First-principles data

Formula  Case  Method  Remark  Result
CH3CH2I* → CH3CHI* + H* on ethylbenzene-precovered Ru(0001) (1.3 molecules/nm²)  1.59 nm² cell, PhEt: ethylbenzene  optB88-vdW//rev-vdW-DF2  the same calculation in rev-vdW-DF2 missed its lab check on clean surfaces' barriers; further bonds break past the saddle; the top lies below the separated reactants or products  barrier height from the adsorbed reactant to the transition state 0.99 eV
N2O* → N2* + O* on Rh(111) at a MeCp precoverage of 1.9 nm⁻²  supercell area of 1.57 nm²  optB88-vdW//rev-vdW-DF2  the same calculation in rev-vdW-DF2 missed its lab check on clean surfaces' barriers  barrier height from the adsorbed reactant to the transition state 0.07 eV; activation barrier for the back reaction starting from separately adsorbed products 2.40 eV; transition-state energy relative to the gas-phase reactant -0.85 eV
the reaction N2O* → N2* + O* on Mo(110) precovered with 2.7 CH2CHCH2 per nm²  1.12 nm² cell  r2SCAN+rVV10//rev-vdW-DF2  the same calculation in rev-vdW-DF2 missed its lab check on clean surfaces' barriers; an adsorbed state may be short-lived; it may split as it lands  barrier height from the adsorbed reactant to the transition state 0.01 eV